Simulation summary

DFT-r2SCAN gives interstitial hydrogen near the interface between amorphous SiO$_2$ and amorphous InGaZnO$_4$ in model 2 (within amorphous InGaZnO$_4$, 0.2 Å off interface 1, attached to 1 O in charge state q = +1, to 1 In and 1 Zn in charge state q = -1) (remark: one site in one model; shallow levels aren't counted; includes a wider rearrangement of the stack) a stable charge state q for any E$_F$ in the a-InGaZnO$_4$ gap of 1 e.
DFT-r2SCAN gives H-decorated O vacancy near the interface of amorphous Al$_2$O$_3$ on amorphous InGaZnO$_4$ (z = 2.0 Å into amorphous Al$_2$O$_3$, with z = 0 at interface 2) (remark: one site in one model; shallow levels aren't counted; the passivant doesn't stay bonded at the defect; a nearby site is lower; a lower state of another sort isn't counted; includes a wider rearrangement of the stack) a stable charge state q for any E$_F$ in the a-InGaZnO$_4$ gap of 3 e.